Calculated properties

With r²SCAN+rVV10, we obtain for C$_{15}$H$_{18}$F$_2$O$_4$ in P2$_1$ an average C Bader charge of 0.27 e, an average H Bader charge of 0.11 e, an average O Bader charge of -1.15 e and an average F Bader charge of -0.68 e. With r²SCAN, we obtain for the Zr-Ta-Pt compound Zr$_2$TaPt in P4/mmm (remark: metallic, and in good metals electrons carry most of the heat) a bulk-to-shear modulus ratio of 4.37, a P-wave velocity V$_P$ of 4.15 km/s, a transverse speed of sound of 1.74 km/s, an average elastic wave velocity v$_m$ of 1.96 km/s, a T$_D$ of 218 K and a κ$_{min}$ of 0.59 W/(m K). With r²SCAN, we obtain for Ba2PdPtGa6 in R-3m an optical reflectivity R at 450 nm of 61 %, an optical reflectivity R at 550 nm of 60 %, an optical reflectivity R at 633 nm of 62 % and an optical reflectivity R at 650 nm of 61 %. Calculations on the potassium lithium copper fluoride KLi$_2$CuF$_8$ in P-1 with r²SCAN shifted to the HSE06 gap yield a theoretical absorption threshold measured from the band-gap energy of 0.06 eV, an energy at which direct absorption first reaches 10 per micrometre of 2.48 eV, a direct-transition absorption coefficient α(589 nm) of 2.4 per μm and a η$_{max}$ of an ideal 0.5 μm thick solar cell (direct transitions only) of 22.9 %. Calculations on the yttrium gold aluminum silicide Y$_2$Au$_5$Al$_8$Si$_2$ in Cmmm with r²SCAN yield a CIELAB lightness of 72, a redness (a*) of 9, a yellowness (b*) of 6 and a metric chroma C*$_{ab}$ of 10. With r²SCAN, we obtain for the scandium nickel selenide Sc$_2$NiSe in Cmcm a V$_{zz}$(Ni) of -4.15 ×10²¹ V/m², an asymmetry parameter of the electric field gradient at Ni of 0.53, a magnitude of e²qQ/h at the Ni site of 16.3 MHz, a highest-frequency Ni NQR line of 8.50 MHz, a V$_{zz}$(Se) of 2.92 ×10²¹ V/m² and an asymmetry parameter of the electric field gradient at Se of 0.14. With HSE06, we obtain for Tl3In3SnBr8 in R-3m a theoretical band-gap energy of 2.22 eV. Calculations on the manganese cobalt boride Mn$_3$Co$_{20}$B$_6$ in Fm-3m with r²SCAN yield a modulus of rigidity of 107 GPa, a Young's modulus of 273 GPa, a Poisson's ratio σ of 0.27, a theoretical density of 8.23 g cm⁻³, an incompressibility K of 200 GPa and an A$_U$ of 0.07. With r²SCAN, we obtain for the Ni-Ir-Sn compound Ni$_{14}$IrSn in Amm2 an Ir local moment of 0.37 μB. With r²SCAN+U+rVV10, we obtain for Fe$_2$O(CO$_3$)$_2$ in C2/c a conduction-band effective mass of 20.00 m_0. With r²SCAN, we obtain for the sodium radium palladium oxide NaRa$_3$PdO$_6$ in R-3c an average Na Bader charge of 0.86 e, an average Ra Bader charge of 1.59 e, an average Pd Bader charge of 1.48 e and an average O Bader charge of -1.19 e. With r²SCAN+rVV10, we obtain for NaTl2InI6 in R3 a mean atomic volume of 39.8 Å³/atom. Calculations on the rubidium potassium thallium chloride Rb$_3$K$_2$TlCl$_6$ in C2/m with r²SCAN+rVV10 yield an energy separation ΔE to the next valence band of 0.86 eV. Calculations on Sb-121 Mossbauer data on strontium palladium antimonide Sr$_2$Pd$_3$Sb in R-3m with r²SCAN yield an isomer shift (IS) at the Sb site relative to InSb of 1.68 mm/s, a Sb quadrupole interaction eQV_zz of -7.01 mm/s, a V$_{zz}$(Sb) of 16.0 ×10²¹ V/m² and an asymmetry parameter of the electric field gradient at Sb of 0.00. Calculations on Sn-119 Mossbauer data on Sr-Pt-Zn-Sn compound Sr$_2$Pt$_3$Zn$_4$Sn in P-4m2 with r²SCAN yield a Sn isomer shift relative to CaSnO$_3$ or SnO$_2$ of 1.82 mm/s, a quadrupole splitting (QS) at the Sn site of 0.94 mm/s, a V$_{zz}$(Sn) of -11.3 ×10²¹ V/m² and an asymmetry parameter of the electric field gradient at Sn of 0.00. Calculations on the calcium copper zinc arsenide Ca$_2$CuZn$_2$As$_3$ in P6$_3$/mmc with r²SCAN shifted to the HSE06 gap yield a theoretical absorption threshold measured from the band-gap energy of 1.06 eV, an energy at which direct absorption first reaches 10 per micrometre of 2.53 eV, a direct-transition absorption coefficient α(589 nm) of 4.9 per μm and a η$_{max}$ of an ideal 0.5 μm thick solar cell (direct transitions only) of 12.0 %.